HSE06 hybrid DFT predicts that a near-interface Ge vacancy in GeO2/Ge(001) (8.4 Å into Ge from interface 2, 4-fold Ge-coordinated site) (remark: one site in one model; not converged with the cell's size; this method missed its lab check) has a transition level above valence band of amorphous GeO2 (-1/-2) of 3.37 eV, a transition level below conduction band of amorphous GeO2 (-1/-2) of 1.82 eV, a transition level above valence band of Ge (-2/-3) of 0.64 eV, a transition level below conduction band of Ge (-2/-3) of 0.03 eV, a transition level above valence band of amorphous GeO2 (-2/-3) of 3.84 eV and a transition level below conduction band of amorphous GeO2 (-2/-3) of 1.35 eV. binary-encounter-Bethe (BEB) theory on G0W0 levels//ωB97X-D3(BJ) predicts that gaseous HfHF2 (name: difluorohydridohafnium) (remark: not checked against measurements) has a peak total electron-impact ionization cross section of 7.26 Å² and an electron energy at the peak of the ionization cross section of 88 eV. r2SCAN meta-GGA gives planar-constrained hexagonal h-AlN with 8.33% of the cations replaced by Mg and 8.33% by Ti (Al40Mg4Ti4N48 SQS supercell, one configuration, coherent with wurtzite (0001) at -1% biaxial strain) (remark: not checked against measurements) an energy relative to the wurtzite film of 400.4 meV per formula unit. RPBE gives interstitial O in the Σ5 (310)[001] symmetric tilt GB of CaF2-structured CoSi2 (area per solute atom of 0.89 nm²) (remark: not checked against measurements; on the faces it's nearly two separate defects; the fracture surfaces are metastable; the host has moments that may be an artifact) a Rice-Wang change in the work of separation per solute atom (negative if embrittling) (solute at its most stable site on either fracture surface) of -1.94 eV. r²SCAN ΔSCF on r²SCAN+rVV10 geometries predicts that a Cl atom (in AlCl2; bonded to Al; one of 2 alike) of the adsorbed product of the step O-H* + AlCl3 → O-AlCl2* + HCl on Ge(100)-(2×1), with one OH and one H on each dimer, and every OH on the same side of the row (coverage 0.78 per nm²) (remark: its lab check passed, but had no case like this; the product may have lower forms) has a core-level Cl 2p3/2 binding energy (from the vacuum level of the adsorbate-free surface, calibrated to one measured line) of 203.67 eV. optB88-vdW//rev-vdW-DF2 gives OOH adsorbed on Ir(111) precovered with 9.7 O per nm² (1.03 nm² cell) (remark: the same calculation in rev-vdW-DF2 missed its lab check on clean surfaces; the layer rearranges into a higher form than its reference, and a lower one may exist; an adsorbed state may be short-lived; the search may have missed a lower arrangement of the layer) a change in adsorption energy from the clean surface (positive if weaker) of 0.43 eV. DFT (PBEsol) predicts that the band of the Si-Cl stretch of Cl bonded to Si (one mode per cell) at the reacting site after the step SiMe3Cl → SiMe3* + Cl* on bare Si(100), with buckled dimers (p(2×2)) (1.2 nm² cell) (remark: the product may have lower forms) has a harmonic wavenumber of 500 cm-1. RPBE//r²SCAN+rVV10 gives the reaction Sn(NH3)* + NH3(g) → Sn(NH3)2* at a top Sn atom (originally bonded to 6 F) on (001) SnF4 surface (1.65 nm^2 surface supercell) (remark: not checked against measurements) a reaction energy of the ligand's uptake of -0.69 eV.